Computed values

Compound	Case	Theory	Remark	Hf–O bond length of the newly formed bond in the product [Å]
disordered RuO2 on Ru(0001) with an OH density of 3.8 nm⁻² (ruthenium native-oxide model)	reaction O-H* + Hf(NEtMe)4 → O-Hf(NEtMe)3* + HNEtMe (Hf(NEtMe)4 = tetrakis(ethylmethylamido)hafnium), cell footprint 1.57 nm²	r2SCAN+rVV10	one patch of a glass that a learned potential made	2.00
α-cristobalite SiO2(101) surface with a single-silanol density of 4.9 nm⁻²	reaction O-H* + HfCp(NMe2)3 → O-Hf(C5H5)(NMe2)2* + HNMe2 (HfCp(NMe2)3 = (cyclopentadienyl)tris(dimethylamido)hafnium), cell footprint 1.63 nm²	r2SCAN+rVV10	-	1.96